| Crystal | Space group | Theory | Net moment [μB per atom] |
|---|---|---|---|
| Sn$_2$Zn$_3$Y$_3$ | Cmcm, No. 63 | r2SCAN | 0.18 |
| GaCoFeNb | F$\bar{4}$3m, No. 216 | r2SCAN | 0.00 |
| PdFeTe$_4$ | P2/m, No. 10 | r²SCAN+rVV10 | 0.00 |
| Mn$_7$H$_4$P$_6$O$_{24}$ | P$\bar{1}$, No. 2 | r²SCAN+U | 0.12 |
| Zr5Au3 | P63/mcm | r2SCAN | 0.21 |
| C$_6$H$_{18}$CoHgN$_4$Sb$_2$Se$_5$ | P$\bar{1}$, No. 2 | r²SCAN+rVV10 | 0.00 |
| MgMnGa4Se8 | C2 | r²SCAN+rVV10 | 0.00 |
| Au$_6$Pd$_2$Mn$_3$ | C2/m, No. 12 | r2SCAN | 1.22 |